Calculated properties

PBE0 run on ScGaAlN3 [I4mm] finished: calculated minimum direct energy gap = 2.751 eV
r²SCAN+D4 run on orthorhombic Sb2Se3 [Pnma] finished: calculated minimum direct energy gap = 1.154 eV [experiment: smallest direct gap 1.17 eV (orthorhombic, 298 K)]